PBE predicts that CrO$_{4}$V [Cmmm, #65] (starting from the P2/m structure) has a density of 4.707 g/cm³, a mean distance to the nearest neighbour of 1.915 Å, a lattice constant a of 6.359 Å, a lattice constant b of 6.431 Å, a lattice constant c of 2.880 Å and a shortest distance from Cr to another atom of 1.919 Å.